Simulation summary

Task: estimate the PBEsol result for K1 Pr1 S2 (R-3m, rhombohedral) (under biaxial strain of +0.8% in the (0001) plane).
Answer: spin polarization near the Fermi level 100 % and largest local magnetic moment (spin contribution) 1.917 μB